We ran r²SCAN with semicore states on a Ga atom (bonded to 4 O at 1.81 to 1.92 Å) in amorphous InGaZnO4 (defect-free, quenched sample 5) (remark: such values missed their lab check; a learned potential made the glass) and found that its ⁷¹Ga quadrupolar coupling constant C_Q is 23.0 MHz.